First-principles data

r²SCAN gives N_O point defect close to the interface of amorphous Al$_2$O$_3$ on amorphous In$_3$GaZn$_2$O$_8$ (at a depth of 6.9 Å in amorphous In$_3$GaZn$_2$O$_8$ from interface 1) (remark: one site in one model; a metastable level in HSE06; the glass itself may hold the carrier; the same calculation in HSE06 missed its lab check) an E(0/-1) − E$_V$, with E$_V$ of amorphous In$_3$GaZn$_2$O$_8$ of 0.36 eV.

HISS predicts that Ga_Hf point defect close to the interface of amorphous HfO$_2$ on amorphous In$_3$GaZn$_2$O$_8$ (0.1 Å deep in the a-In$_3$GaZn$_2$O$_8$ layer measured from interface 1, bonded to 6 O) (remark: one site in one model; a metastable level in HSE06; the same calculation in HSE06 missed its lab check) has an E(0/-1) − E$_V$, with E$_V$ of amorphous In$_3$GaZn$_2$O$_8$ of 1.32 eV.